InBiF4 (space group Cmmm) | DFT-r2SCAN | conduction-band effective mass: 0.70 mₑ
InGaTe2 (space group I222) | DFT-PBE | distance from gallium to the furthest atom in its first coordination sphere: 3.651 Å
monoclinic aluminum niobate (space group C2/m) | revPBE | theoretical lowest direct bandgap: 3.670 eV
hcp Li (space group P63/mmc), +1% uniaxial strain along [11-20] | DFT-PBE (remark: without LO-TO splitting) | highest phonon wavenumber at q = 0 (without LO–TO splitting): 302 cm⁻¹